First-principles data

Q: What does r2SCAN+rVV10 give for GdNaSe2 (R-3m)?
A: The electron density of states mass is 1.0 m_e, the effective density of conduction states at 300 K is 2.6e+19 per cm³, the distance to the next conduction band of its spin is 0.02 eV, the hole mass is 1.0 m_e, the hole density of states mass is 1.9 m_e and the effective density of valence states at 300 K is 6.4e+19 per cm³.

Task: estimate the r2SCAN result for AgBaGeLiS4 (I-4).
Answer: electron density of states mass 0.48 m_e, effective density of conduction states at 300 K 8.3e+18 per cm³, distance to the next conduction band 1.93 eV, hole mass 0.92 m_e, hole density of states mass 0.89 m_e and effective density of valence states at 300 K 2.1e+19 per cm³